With PBEsol+DMFT, we obtain for MoCr2Ge (space group Ama2) (-3% biaxial strain in the (010) plane) a highest long-lived on-site d-electron moment in the paramagnetic (PM) phase of 0.228 Bohr magnetons, a largest instantaneous d-shell magnetic moment of 1.979 Bohr magnetons and a quasiparticle mass enhancement 1/Z of 1.254.
With PBEsol+DMFT, we obtain for ZnNi5 (space group Cmmm) (+3% uniaxial strain along [100]) a highest long-lived on-site d-electron moment in the paramagnetic (PM) phase of 0.248 Bohr magnetons, a largest instantaneous d-shell magnetic moment of 1.014 Bohr magnetons and a quasiparticle mass enhancement 1/Z of 2.085.